At the r2SCAN level, a neutral platinum self-interstitial in PtCuF6 (space group P-31c) (simulation box of 48 atoms) shows a maximum site-projected spin moment of 1.355 Bohr magnetons.